α-cristobalite SiO2(101) with 4.9 single silanols per nm², gain peak (mostly the O-H stretch of weakly hydrogen-bonded OH bonded to Si; the 3rd highest in wavenumber of 3 such) in the infrared difference spectrum (after less before, reacting groups only, field normal to the surface, 20 cm-1 line width) of the step Zr-O-H* + HfCl4 → Zr-O-HfCl3* + HCl (earlier: ZrCl4 binds at O-H and loses Cl as HCl, then H2O replaces the grafted group's Cl with OH, releasing HCl (three times)), 1.6 nm² cell
functional: r2SCAN+rVV10
remark: such values missed their lab check in r2SCAN+rVV10; the product may have lower forms
harmonic wavenumber: 3636 1/cm